- AgAl₃NiPt (P3m1, #156): PBEsol elastic constant C44 61.65 GPa, Poisson's ratio (Hill average) 0.355, longitudinal speed of sound in a polycrystal 4.888 km/s, transverse speed of sound in a polycrystal 2.320 km/s, elastic Debye temperature 319.0 K